DFT results

With HSE06 on r2SCAN geometries, we obtain for an O atom (bonded to 1 In, 1 Ga and 2 Zn at 1.92 to 2.14 Å) in amorphous In-Ga-Zn oxide (In:Ga:Zn = 2:1:1) (defect-free, quenched sample 5) (remark: such values missed their lab check; a learned potential made the glass) a ¹⁷O C_Q of -3.49 MHz.

With harmonic transition-state theory on optB88-vdW//rev-vdW-DF2, we obtain for *SiClCH3 → *SiCH3 + *Cl on NiSi2(111) (Si-terminated) (remark: the same calculation in rev-vdW-DF2 missed its lab check on barriers) a log10(k1/s⁻¹), forward step, T = 200 °C of 10.3, a log10(k1/s⁻¹), forward step, T = 300 °C of 10.7, a log10(k1/s⁻¹), forward step, T = 400 °C of 11.0 and a log10 kb (s⁻¹ per site, unit coverages) at 300 °C of 8.6.

Calculations on *Ru(CO)4 → *Ru(CO)3 + *CO on the Al-terminated (100) facet of RuAl with harmonic transition-state theory on RPBE//rev-vdW-DF2 (remark: it probably has a faster way to split) yield a log10(k1/s⁻¹), forward step, T = 200 °C of 12.2, a log10(k1/s⁻¹), forward step, T = 300 °C of 12.2, a log10(k1/s⁻¹), forward step, T = 400 °C of 12.3, a log10 kb (s⁻¹ per site, unit coverages) at 300 °C of 4.6 and a reactive sticking coefficient at 300 °C (log10) of 0.0.

Calculations on Hf(NO3)4 adsorbed on a full inhibitor layer of acetylacetone (enol) (bound by Hacac → C5H7O2* + ½ H2; 2.7 per nm²) on clean W(110) surface (1.48 nm² cell, gas at 10 Pa) with transition-state theory on rev-vdW-DF2//r2SCAN+rVV10 (remark: not checked against measurements; with estimated vibrations) yield a log10 of the equilibrium fractional coverage of the molecular (non-dissociated) precursor state at 250 °C, ignoring its reactions of -7.7.